crystal & case & functional & highest filled level relative to the vacuum (on the atom's side) [eV] & lowest empty level relative to the vacuum (on the atom's side) [eV] \\
\hline
one In atom on suspended single-layer 1H-MoS2 containing one Mo vacancy & adatom at its adsorption site, supercell with 80 sheet atoms & HSE06+rVV10 on r2SCAN+rVV10 geometries & -5.78 & -5.05 \\